Q: What does vdW-DF-cx give for Be2TeSe (space group P-4m2, tetragonal)?
A: The atomic volume is 19.8 A^3/atom.

Task: estimate the r²SCAN result for CaSi2B2O8 (space group P21/c, monoclinic).
Answer: density 2.98 g cm⁻³ and cohesive energy of the solid 6.56 eV per atom
As measured, CaSi2B2O8 (danburite, Pnma) has a density of 3 g/cm³ (single crystal).

Q: What does r²SCAN give for monoclinic praseodymium phosphate (remark: 4f moments left out)?
A: The total magnetic moment per atom is 0.00 μB per atom.

Task: estimate the LDA result for Tl impurity in Cu at 330 °C and −1.5 GPa (remark: positive pressure is hydrostatic tension).
Answer: binding energy of the vacancy–solute complex 0.492 eV, ΔV_rel(solute) 11.8 Å^3, diffusion activation energy Q_solute 1.80 eV and common logarithm of the diffusion constant of the solute in cm²/sec -17.12

Q: What does HSE06, with the vacuum from r²SCAN+rVV10 give for CuAlI4(1 0 0) surface (space group I-4, tetragonal)?
A: The HSE06 ionisation potential (IP) is 6.63 eV and the HSE06 electron affinity is 2.79 eV.

Task: estimate the r²SCAN result for a crystal of GaAs grown at anion share 0.35 and a temperature of 850 °C, with cadmium doping of 10^16 per cm³ (remark: an upper limit).
Answer: log10 of the number of compensating elementary charges per cm³ 12

Task: estimate the r²SCAN result for La4NiN (space group Cmc21, orthorhombic).
Answer: total magnetic moment per atom 0.13 μB per atom

Q: What does r²SCAN+U give for NaMn2O4 (space group P2/m, monoclinic) (remark: the magnetic order is undecided)?
A: The maximum local magnetic moment is 3.37 Bohr magnetons, the μ_0M_s is 0.95 T and the energy gain of the FM state over the most stable alternative spin configuration is 0.0 meV per magnetic atom.

Task: estimate the r²SCAN+rVV10 result for BiCuTe2 (space group P63mc, hexagonal).
Answer: density 7.53 g cm⁻³, decomposition energy ΔEd (compound minus competing phases) 41 meV/atom and cohesive energy of the solid 3.07 eV per atom

Task: estimate the PBEsol result for Si: silicon with 3 As added and 4 Si removed, in charge state +1, structure 1455d5.
Answer: E − E_initial -0.48 eV

Task: estimate the r²SCAN result for Ru2AuAl3 (space group Cmmm, orthorhombic).
Answer: calculated band-gap energy 0.00 eV

Task: estimate the LDA result for Pt on P-terminated 3-atomic-layer AlP on Si(110).
Answer: electron SBH 1.01 eV, base-10 logarithm of the density of mid-gap states 13.31 per eV and cm² and separation work 2.08 J/m²

Task: estimate the r²SCAN result for Tb3CuSnS7(10-12) surface (space group P63, hexagonal) (remark: may be polar).
Answer: surface energy per unit area 0.73 J/m²

Task: estimate the HSE result for Cs3As2Cl9 (space group R3m, rhombohedral).
Answer: calculated band-gap energy 3.68 eV

Task: estimate the r²SCAN (on a learned potential's structures, which DFT didn't relax again where its forces were small, with any size correction from that potential's own relaxations) result for Rb2Zn3O4 (space group C2/c, monoclinic).
Answer: Em(V_Zn) 0.90 eV

Task: estimate the r²SCAN+rVV10 result for Y2Mo4Al3B6 (space group R-3m, rhombohedral).
Answer: ΔHf -0.62 eV per atom

Q: What does r²SCAN+rVV10 give for Na2PdP2 (space group Cmcm, orthorhombic)?
A: The density is 3.41 g cm⁻³ and the cohesive energy of the solid is 3.28 eV per atom.

Q: What does r²SCAN give for Cs3CaH5 (space group P4/mmm, tetragonal)?
A: The atomic volume is 25.5 A^3/atom.

Q: What does r²SCAN+rVV10 give for BaInGeH (space group P3m1)?
A: The atomic volume is 23.5 A^3/atom.

Q: What does r²SCAN give for Na2WO4 (sodium tungstate) (space group Fddd, orthorhombic)?
A: The total magnetic moment per atom is 0.00 μB per atom.

Task: estimate the r²SCAN result for Li2CaMgF6 (space group I41/acd).
Answer: atomic volume 11.3 A^3/atom

Task: estimate the a fit to the RPA's screening (on r²SCAN's bands) result for Na5(N3)Cl4 (space group C2/m, monoclinic).
Answer: screening wave vector 1.26 Å⁻¹

Q: What does GGA-PBEsol give for ⅓ H + ⅓ OLi + ⅓ SH on the Si face of 3C-SiC(111) at −3% strain (remark: counted from the hydrogen-terminated face)?
A: The additional surface stress is -0.483 N/m.

Q: What does r²SCAN+rVV10 give for Cs2SnO2 (space group P-1)?
A: The atomic volume is 27.3 A^3/atom.